r2SCAN gives a neutral Cu vacancy in ZrCuAl2 in P4/mmm (32-atom cell, from the pure elements) an E_f of 1.7 eV.